1. amorphous oxide with a metal composition of In:Ga:Zn = 1:3:2, Ga atom (neighbours O at 1.87, 1.87, 1.92, 2.02 and 2.21 Å; nearest metal Zn at 2.91 Å; 2.2 Å from the defect) at interstitial H (charge 0; as H on metal; nearest metals Zn at 1.9 Å, In at 2.2 Å, Ga at 2.2 Å, Ga at 3.1 Å and Ga at 3.3 Å): HSE06 on r2SCAN geometries (remark: a learned potential made the glass; the structure isn't a minimum in HSE06; this method's Ga and In couplings were 30 to 70% too small in two measured radicals; the isotropic part lacks core polarization; this form is never the stable one in HSE06) ⁶⁹Ga isotropic HFC constant -121 MHz, ⁶⁹Ga principal hyperfine coupling (smallest in magnitude) -119 MHz, ⁶⁹Ga hyperfine coupling A_yy (intermediate-magnitude principal value) -121 MHz, ⁶⁹Ga hyperfine principal value (largest in magnitude) -124 MHz
2. amorphous oxide with a metal composition of In:Ga:Zn = 1:1:2, Ga atom (neighbours O at 1.81, 1.85, 1.88 and 1.94 Å; nearest metal Zn at 2.82 Å; 2.52 Å from the defect) at interstitial H (charge 0; as H on metal; nearest metals Zn at 1.8 Å, Zn at 1.8 Å, Ga at 2.5 Å, Zn at 2.9 Å and Zn at 3.0 Å): HSE06 on r2SCAN geometries (remark: a learned potential made the glass; the structure isn't a minimum in HSE06; this method's Ga and In couplings were 30 to 70% too small in two measured radicals; the isotropic part lacks core polarization; this form is never the stable one in HSE06) ⁶⁹Ga isotropic HFC constant -46.3 MHz, ⁶⁹Ga principal hyperfine coupling (smallest in magnitude) -44.7 MHz, ⁶⁹Ga hyperfine coupling A_yy (intermediate-magnitude principal value) -45.5 MHz, ⁶⁹Ga hyperfine principal value (largest in magnitude) -48.7 MHz
3. Ga2O3 in the amorphous state, Ga atom (neighbours O at 1.84, 1.89, 1.91 and 1.94 Å; nearest metal Ga at 2.72 Å; 1.71 Å from the defect) at an O vacancy (charge +1; the missing O was bonded to 3 Ga; nearest metals Ga at 1.7 Å, Ga at 1.7 Å, Ga at 2.5 Å, Ga at 3.1 Å and Ga at 3.1 Å): HSE06 on r2SCAN geometries (remark: not checked against measurements; a learned potential made the glass; this method's Ga and In couplings were 30 to 70% too small in two measured radicals; the isotropic part lacks core polarization; this form is never the stable one in HSE06) ⁶⁹Ga isotropic HFC constant 820 MHz, ⁶⁹Ga principal hyperfine coupling (smallest in magnitude) 779 MHz, ⁶⁹Ga hyperfine coupling A_yy (intermediate-magnitude principal value) 785 MHz, ⁶⁹Ga hyperfine principal value (largest in magnitude) 898 MHz
4. a-Ga-Zn-O (cation ratio Ga:Zn = 1:1), Ga atom (neighbours O at 1.81, 1.84 and 1.85 Å; nearest metal Ga at 3.03 Å; 1.92 Å from the defect) at an O vacancy (charge +1; the missing O was bonded to 2 Ga and 1 Zn; nearest metals Ga at 1.9 Å, Ga at 1.9 Å, Ga at 3.5 Å, Ga at 3.6 Å and Zn at 3.6 Å): HSE06 on r2SCAN geometries (remark: not checked against measurements; a learned potential made the glass; the structure isn't a minimum in HSE06; this method's Ga and In couplings were 30 to 70% too small in two measured radicals; the isotropic part lacks core polarization; this form is never the stable one in HSE06) ⁶⁹Ga isotropic HFC constant 556 MHz, ⁶⁹Ga principal hyperfine coupling (smallest in magnitude) 515 MHz, ⁶⁹Ga hyperfine coupling A_yy (intermediate-magnitude principal value) 520 MHz, ⁶⁹Ga hyperfine principal value (largest in magnitude) 633 MHz
5. amorphous In-Ga-Zn oxide (In:Ga:Zn = 1:3:6), Ga atom (neighbours O at 1.84, 1.85 and 1.93 Å; nearest metal Zn at 2.99 Å; 1.85 Å from the defect) with the most spin in its sphere at an O vacancy (charge +1; the missing O was bonded to 2 Ga and 2 Zn; nearest metals Ga at 1.8 Å, Zn at 1.9 Å, Ga at 2.4 Å, Zn at 2.4 Å and Ga at 3.5 Å): LAK on r2SCAN geometries (remark: not checked against measurements; a learned potential made the glass; the isotropic part lacks core polarization; this form is never the stable one in HSE06) ⁶⁹Ga isotropic HFC constant 2655 MHz, ⁶⁹Ga principal hyperfine coupling (smallest in magnitude) 2576 MHz, ⁶⁹Ga hyperfine coupling A_yy (intermediate-magnitude principal value) 2577 MHz, ⁶⁹Ga hyperfine principal value (largest in magnitude) 2811 MHz
6. a-Ga-Zn-O (cation ratio Ga:Zn = 1:2), Ga atom (neighbours O at 1.81, 1.83, 1.86 and 1.87 Å; nearest metal Zn at 2.82 Å; 4.49 Å from the defect) at an O vacancy (charge +1; the missing O was bonded to 4 Zn; nearest metals Zn at 1.8 Å, Zn at 2.2 Å, Zn at 2.2 Å, Zn at 2.5 Å and Zn at 3.3 Å): HSE06 on r2SCAN geometries (remark: not checked against measurements; a learned potential made the glass; it may ionize in a larger cell; this method's Ga and In couplings were 30 to 70% too small in two measured radicals; the isotropic part lacks core polarization; this form is never the stable one in HSE06) ⁶⁹Ga isotropic HFC constant 93.0 MHz, ⁶⁹Ga principal hyperfine coupling (smallest in magnitude) 91.0 MHz, ⁶⁹Ga hyperfine coupling A_yy (intermediate-magnitude principal value) 91.0 MHz, ⁶⁹Ga hyperfine principal value (largest in magnitude) 98.0 MHz
7. amorphous oxide with a metal composition of In:Ga:Zn = 2:1:3, Ga atom (neighbours O at 1.78, 1.84 and 1.91 Å; nearest metal In at 3.01 Å; 2.72 Å from the defect) with the most spin in its sphere at an O vacancy (charge +1; the missing O was bonded to 2 In, 1 Ga and 1 Zn; nearest metals In at 2.4 Å, In at 2.4 Å, Zn at 2.5 Å, Ga at 2.7 Å and Ga at 3.2 Å): LAK on r2SCAN geometries (remark: not checked against measurements; a learned potential made the glass; it may ionize in a larger cell; the isotropic part lacks core polarization; this form is never the stable one in HSE06) ⁶⁹Ga isotropic HFC constant 850 MHz, ⁶⁹Ga principal hyperfine coupling (smallest in magnitude) 800 MHz, ⁶⁹Ga hyperfine coupling A_yy (intermediate-magnitude principal value) 807 MHz, ⁶⁹Ga hyperfine principal value (largest in magnitude) 944 MHz
8. amorphous Ga-Zn oxide (Ga:Zn = 2:1), Ga atom (neighbours O at 1.82, 1.85, 1.86 and 1.89 Å; nearest metal Ga at 3.03 Å; 4.31 Å from the defect) at an O vacancy (charge +1; the missing O was bonded to 2 Ga and 1 Zn; nearest metals Zn at 1.6 Å, Ga at 1.7 Å, Ga at 3.1 Å, Ga at 3.3 Å and Ga at 3.3 Å): LAK on r2SCAN geometries (remark: not checked against measurements; a learned potential made the glass; the isotropic part lacks core polarization; this form is never the stable one in HSE06) ⁶⁹Ga isotropic HFC constant 120 MHz, ⁶⁹Ga principal hyperfine coupling (smallest in magnitude) 115 MHz, ⁶⁹Ga hyperfine coupling A_yy (intermediate-magnitude principal value) 115 MHz, ⁶⁹Ga hyperfine principal value (largest in magnitude) 128 MHz
9. a-In-Ga-O (cation ratio In:Ga = 1:5), Ga atom (neighbours O at 1.87, 1.87, 1.88 and 1.96 Å; nearest metal Ga at 2.92 Å; 3.53 Å from the defect) at an O vacancy holding one H (charge 0; as H on metal; the missing O was bonded to 3 Ga; nearest metals Ga at 1.7 Å, Ga at 1.8 Å, Ga at 2.2 Å, Ga at 3.4 Å and Ga at 3.5 Å): DFT-r2SCAN (remark: not checked against measurements; a learned potential made the glass; it may ionize in a larger cell; this method's Ga and In couplings were 30 to 70% too small in two measured radicals; the isotropic part lacks core polarization; this form is never the stable one in HSE06) ⁶⁹Ga isotropic HFC constant 664 MHz, ⁶⁹Ga principal hyperfine coupling (smallest in magnitude) 639 MHz, ⁶⁹Ga hyperfine coupling A_yy (intermediate-magnitude principal value) 642 MHz, ⁶⁹Ga hyperfine principal value (largest in magnitude) 711 MHz
10. a-In-Ga-O (cation ratio In:Ga = 1:2), Ga atom (neighbours O at 1.82, 1.82 and 1.88 Å; nearest metal In at 3.01 Å; 1.71 Å from the defect) with the most spin in its sphere at an O vacancy (charge +1; the missing O was bonded to 2 In and 2 Ga; nearest metals Ga at 1.7 Å, In at 2.0 Å, In at 2.4 Å, Ga at 2.5 Å and Ga at 3.4 Å): LAK on r2SCAN geometries (remark: not checked against measurements; a learned potential made the glass; the isotropic part lacks core polarization; this form is never the stable one in HSE06) ⁶⁹Ga isotropic HFC constant 1113 MHz, ⁶⁹Ga principal hyperfine coupling (smallest in magnitude) 1045 MHz, ⁶⁹Ga hyperfine coupling A_yy (intermediate-magnitude principal value) 1046 MHz, ⁶⁹Ga hyperfine principal value (largest in magnitude) 1247 MHz
11. amorphous oxide with a metal composition of In:Ga:Zn = 1:4:1, Ga atom (neighbours O at 1.82, 1.83 and 1.93 Å; nearest metal Ga at 2.89 Å; 1.74 Å from the defect) with the most spin in its sphere at an O vacancy (charge +1; the missing O was bonded to 3 Ga; nearest metals Ga at 1.7 Å, Ga at 1.9 Å, Ga at 2.6 Å, Zn at 3.4 Å and Ga at 3.4 Å): HSE06 on r2SCAN geometries (remark: not checked against measurements; a learned potential made the glass; this method's Ga and In couplings were 30 to 70% too small in two measured radicals; the isotropic part lacks core polarization; this form is never the stable one in HSE06) ⁶⁹Ga isotropic HFC constant 1379 MHz, ⁶⁹Ga principal hyperfine coupling (smallest in magnitude) 1312 MHz, ⁶⁹Ga hyperfine coupling A_yy (intermediate-magnitude principal value) 1316 MHz, ⁶⁹Ga hyperfine principal value (largest in magnitude) 1509 MHz
12. amorphous oxide with a metal composition of In:Ga:Zn = 1:2:1, Ga atom (neighbours O at 1.81, 1.84, 1.86 and 1.89 Å; nearest metal Ga at 3.01 Å; 3.99 Å from the defect) at an O vacancy (charge +1; the missing O was bonded to 3 Ga; nearest metals Ga at 1.7 Å, Ga at 1.9 Å, Ga at 2.6 Å, Ga at 3.4 Å and Zn at 3.4 Å): LAK on r2SCAN geometries (remark: not checked against measurements; a learned potential made the glass; the isotropic part lacks core polarization; this form is never the stable one in HSE06) ⁶⁹Ga isotropic HFC constant -18.9 MHz, ⁶⁹Ga principal hyperfine coupling (smallest in magnitude) -18.2 MHz, ⁶⁹Ga hyperfine coupling A_yy (intermediate-magnitude principal value) -19.1 MHz, ⁶⁹Ga hyperfine principal value (largest in magnitude) -19.5 MHz
13. amorphous oxide with a metal composition of In:Ga:Zn = 2:1:2, Ga atom (neighbours O at 1.81, 1.81 and 1.89 Å; nearest metal Zn at 3.01 Å; 1.77 Å from the defect) with the most spin in its sphere at an O vacancy (charge +1; the missing O was bonded to 1 In, 1 Ga and 1 Zn; nearest metals Ga at 1.8 Å, Zn at 1.9 Å, In at 2.4 Å, Zn at 3.3 Å and Zn at 3.4 Å): LAK on r2SCAN geometries (remark: not checked against measurements; a learned potential made the glass; the isotropic part lacks core polarization; this form is never the stable one in HSE06) ⁶⁹Ga isotropic HFC constant 710 MHz, ⁶⁹Ga principal hyperfine coupling (smallest in magnitude) 655 MHz, ⁶⁹Ga hyperfine coupling A_yy (intermediate-magnitude principal value) 659 MHz, ⁶⁹Ga hyperfine principal value (largest in magnitude) 815 MHz
14. amorphous In-Ga-Zn oxide (In:Ga:Zn = 2:1:1), Ga atom (neighbours O at 1.87, 1.92, 1.96 and 2.07 Å; nearest metal Zn at 2.94 Å; 1.86 Å from the defect) with the most spin in its sphere at an O vacancy (charge +1; the missing O was bonded to 1 In, 2 Ga and 1 Zn; nearest metals Ga at 1.8 Å, Ga at 1.9 Å, In at 2.2 Å, Zn at 2.2 Å and In at 3.7 Å): HSE06 on r2SCAN geometries (remark: not checked against measurements; a learned potential made the glass; this method's Ga and In couplings were 30 to 70% too small in two measured radicals; the isotropic part lacks core polarization; this form is never the stable one in HSE06) ⁶⁹Ga isotropic HFC constant 613 MHz, ⁶⁹Ga principal hyperfine coupling (smallest in magnitude) 577 MHz, ⁶⁹Ga hyperfine coupling A_yy (intermediate-magnitude principal value) 580 MHz, ⁶⁹Ga hyperfine principal value (largest in magnitude) 681 MHz
15. a-In-Ga-O (cation ratio In:Ga = 1:1), Ga atom (neighbours O at 1.87, 1.88, 1.97 and 2.16 Å; nearest metal Ga at 2.64 Å; 1.68 Å from the defect) with the most spin in its sphere at an O vacancy (charge +1; the missing O was bonded to 1 In and 2 Ga; nearest metals Ga at 1.7 Å, Ga at 2.0 Å, In at 2.3 Å, In at 3.5 Å and In at 3.5 Å): LAK on r2SCAN geometries (remark: not checked against measurements; a learned potential made the glass; the isotropic part lacks core polarization; this form is never the stable one in HSE06) ⁶⁹Ga isotropic HFC constant 1474 MHz, ⁶⁹Ga principal hyperfine coupling (smallest in magnitude) 1420 MHz, ⁶⁹Ga hyperfine coupling A_yy (intermediate-magnitude principal value) 1423 MHz, ⁶⁹Ga hyperfine principal value (largest in magnitude) 1580 MHz
16. amorphous In-Ga-Zn oxide (In:Ga:Zn = 1:1:4), Ga atom (neighbours O at 1.84, 1.84 and 1.89 Å; nearest metal Zn at 2.91 Å; 1.83 Å from the defect) with the most spin in its sphere at an O vacancy (charge +1; the missing O was bonded to 2 Ga and 2 Zn; nearest metals Ga at 1.8 Å, Ga at 1.9 Å, Zn at 2.5 Å, Zn at 2.7 Å and Zn at 3.3 Å): DFT-r2SCAN (remark: not checked against measurements; a learned potential made the glass; it may ionize in a larger cell; this method's Ga and In couplings were 30 to 70% too small in two measured radicals; the isotropic part lacks core polarization; this form is never the stable one in HSE06) ⁶⁹Ga isotropic HFC constant 1947 MHz, ⁶⁹Ga principal hyperfine coupling (smallest in magnitude) 1890 MHz, ⁶⁹Ga hyperfine coupling A_yy (intermediate-magnitude principal value) 1893 MHz, ⁶⁹Ga hyperfine principal value (largest in magnitude) 2058 MHz